According to r2SCAN, SnIn2TeO8 in Cmmm has a distance to the next valence band of 0.39 eV. According to r2SCAN+rVV10, AuLaTe2 in P-421m has a distance to the next valence band of 0.00 eV.